[PBEsol] monoclinic Pd3Te2Se2 [Cm]: density of states within about 0.4 eV of the Fermi level = 0.486 states/eV per atom, shear modulus (Hill average) = 24.70 GPa, Young's modulus (Hill average) = 68.10 GPa, energy of mixing from Pd3Te4 and Pd3Se4 in the C2/m structure = 7.615 meV/atom, Poisson's ratio (Hill average) = 0.379, longitudinal speed of sound in a polycrystal = 3.890 km/s
[HSE06] HfO2 [P42/nmc], Co substituting for Hf, 12.5% Co: lattice constant a = 3.586 Å, lattice constant c = 5.071 Å, mean distance from the doped site to its 4 nearest neighbours = 1.834 Å, change in volume per atom = -1.665 %
[r2SCAN] rhombohedral Ga7P6As [R3], neutral gallium vacancy (site 1 of 3), periodic cell with 28 atoms (remark: doubtful: the moment doesn't fit the electron count, so bands are partly filled on this k-mesh): calculated widest gap near the Fermi level = 1.396 eV, calculated gap between filled and empty levels = 0.000 eV
[PBEsol] triclinic VMnP2O8F2 [P-1], neutral phosphorus vacancy, supercell size: 28 atoms, reference: pure elements: formation energy = 9.7 eV
[r2SCAN] full-Heusler GaCo2Fe, (110) surface plane, film thickness 8.0 Å: work function = 4.7 eV
[HSE06] MgCdZn4O6 [Pm], In substituting for Mg, 1 in 4 (remark: doubtful: it includes the strain energy of another functional's geometry): substitution energy = 3.2 eV
[PBEsol] tetragonal NiRuY2 [P4/mmm], (110) surface plane, film thickness 9.5 Å (remark: doubtful): density of states within about 0.2 eV of the Fermi level = 0.820 states/eV per atom
[PBEsol] tetragonal AgTiZr [P4/nmm], (100) surface plane, film thickness 10.4 Å: density of states within about 0.2 eV of the Fermi level = 1.234 states/eV per atom
[SevenNet-0 (machine-learned potential)] Pt2NiAl4 [R-3m], (10-10) surface, 4.8 Å film: surface energy = 1.4 J/m²
[r2SCAN] orthorhombic VNbN2 [Imm2], (100) surface plane, film thickness 7.1 Å (remark: doubtful: it includes the strain energy of another functional's geometry): surface energy = 3.0 J/m²
[r2SCAN+D3(BJ)] orthorhombic IrBa2O3 [Immm], (010) surface plane, film thickness 4.0 Å: surface energy = 1.0 J/m²
[PBEsol+D3(BJ)] Mg2Zn8Se2Te5S3 [Pm]: electron effective mass = 0.12 electron masses
[PBEsol] orthorhombic OsMgO4 [Cmmm], (010) surface plane, film thickness 13.0 Å: work function = 5.7 eV
[PET-OMat-S (machine-learned potential)] triclinic Mo2Ta8NbTi [P-1]: shear modulus (Hill average) = 46.15 GPa, Young's modulus (Hill average) = 127.8 GPa, highest zone-centre vibration of the computed cell = 208.6 cm⁻¹, energy of mixing from NbTa4Mo and TiTa4Mo in the C2/m structure = 0.760 meV/atom, Poisson's ratio (Hill average) = 0.385, longitudinal speed of sound in a polycrystal = 4.215 km/s
[PBEsol] tetragonal AuNiBaP [P4/nmm], (101) surface plane, film thickness 7.3 Å: surface energy = 0.9 J/m²
[PBEsol] CrIr3 [Pm-3m]: density of states within about 0.4 eV of the Fermi level = 0.757 states/eV per atom, spin polarisation near the Fermi level = 36.41 %, shear modulus (Hill average) = 240.2 GPa, Young's modulus (Hill average) = 585.9 GPa, elastic constant C11 = 591.9 GPa, elastic constant C12 = 226.1 GPa
[PBEsol] orthorhombic AlPd2 [Pnma], lithium substituting for aluminum, sublattice concentration 1/8: density of states within about 0.4 eV of the Fermi level = 0.352 states/eV per atom
[rev-vdW-DF2] hexagonal W3V2N5 [P-6m2], tin substituting for vanadium, sublattice concentration 1/8 (remark: doubtful: the cells may differ in a second way, such as a distortion that only some of them made, so their differences needn't come from the stated change): density of states within about 0.4 eV of the Fermi level = 0.408 states/eV per atom
[HISS] ScInAl, (11-20) film, about 14 Å thick, with Mg for the outermost Al: calculated band gap = 0.0 eV
[PET-MAD-S 1.6+D3(BJ) (machine-learned potential)] ZnHg2In3P3S3 [Cm]: bulk modulus = 64 GPa
[AM05] monoclinic AlNi5Pt6 [C2/m], iridium substituting for platinum (next to 1 Al, 7 Ni and 4 Pt), 16.7% Ir-doped: density of states within about 0.4 eV of the Fermi level = 1.440 states/eV per atom, spin polarisation near the Fermi level = -15.64 %, net spin moment of the cell = 2.518 μB, largest spin moment on one atom = 0.523 μB
[HSE06] triclinic Pd8MgCa3 [P1], neutral calcium vacancy (next to 3 Ca, 1 Mg and 12 Pd), supercell size: 36 atoms, reference: pure elements (remark: doubtful: it includes the strain energy of another functional's geometry): formation energy = 2.1 eV
[AM05] triclinic IrLi3O4 [P-1]: calculated widest gap near the Fermi level = 1.610 eV, calculated gap between filled and empty levels = 0.182 eV
[r2SCAN] tetragonal InCuAg4 [P4/mmm], neutral silver vacancy (12-fold site), periodic cell with 24 atoms: density of states within about 0.4 eV of the Fermi level = 0.303 states/eV per atom